First-principles data

When tetragonal TaCs2OI5 (space group No. 107) is calculated with r²SCAN, the hole mass (harmonic mean over directions) is 0.884 m_e.

We ran rVV10 on monoclinic C6H8As2 (space group No. 14) and found that its hole mass (harmonic mean over directions) is 0.445 m_e, its shear modulus (Hill average) is 4.63 GPa, its Young's modulus (Hill average) is 12.44 GPa and its Poisson's ratio (Hill average) is 0.343.

We ran DFT-LDA on trigonal NaKCsP (space group No. 164) (remark: doubtful) and found that its hole mass (harmonic mean over directions) is 2.710 m_e.

When VS2H (space group R3m) (+3% uniaxial strain along [1-100], other dimensions held) is calculated with r²SCAN+D3(BJ), the hole mass (harmonic mean over directions) is 2.125 m_e, the energy relative to the unstrained cell is 7.910 meV/atom and the uniaxial stress, positive in tension is 6.217 GPa.

When monoclinic ordered MgCu2Si0.5Ge0.5S3Se (space group No. 8) (pressurized to 15 GPa) is calculated with OFR2, the hole mass (harmonic mean over directions) is 0.595 m_e.

When K4InBrCl4 (space group Cm) is calculated with AM05, the hole mass (harmonic mean over directions) is 0.954 m_e.

When rhombohedral Sn3ZrLu4O14 (space group No. 166) (lattice fixed to that of Lu4Sn3GeO14) is calculated with GGA-PBEsol (remark: doubtful), the hole mass (harmonic mean over directions) is 1.134 m_e.

We ran HISS on AgFeBr2I2 (space group C2) and found that its hole mass (harmonic mean over directions) is 1.516 m_e and its largest spin moment on one atom is 4.023 μB.

We ran GGA-PBEsol on rhombohedral OsKF6 (space group No. 148) (remark: doubtful) and found that its hole mass (harmonic mean over directions) is 6.668 m_e.

When monoclinic ordered K0.4Li0.6Br (space group No. 12) is calculated with WC, the hole mass (harmonic mean over directions) is 1.178 m_e.

When monoclinic Mg6Te5Se (space group No. 12) (shear strain of +2.4% between the [001] and [010] directions) is calculated with revTPSS, the hole mass (harmonic mean over directions) is 0.334 m_e.

We ran GGA-PBEsol on monoclinic CdAg2SiS3Te (space group No. 8) (biaxially strained by +1.6% in the (001) plane) and found that its hole mass (harmonic mean over directions) is 0.706 m_e, its energy relative to the unstrained cell is 1.801 meV/atom and its mean in-plane stress, positive in tension is 0.797 GPa.

We ran WC on hexagonal Li6AsBi (space group No. 187) (remark: doubtful: the gap is so narrow that the bands may be inverted) and found that its hole mass (harmonic mean over directions) is 0.259 m_e.

We ran PBEsol+D3(BJ) on GaAlSe2 (space group P-6m2) (-3% biaxial strain in the (0001) plane, other dimensions held) and found that its hole mass (harmonic mean over directions) is 0.311 m_e, its energy relative to the unstrained cell is 18.71 meV/atom and its mean in-plane stress, positive in tension is -4.415 GPa.

When triclinic AlPO2Se2 (space group No. 1) is calculated with r²SCAN+D3(BJ), the hole mass (harmonic mean over directions) is 1.108 m_e.

When tetragonal AgSr2LiO4 (space group No. 123) is calculated with WC (remark: doubtful), the hole mass (harmonic mean over directions) is 1.651 m_e.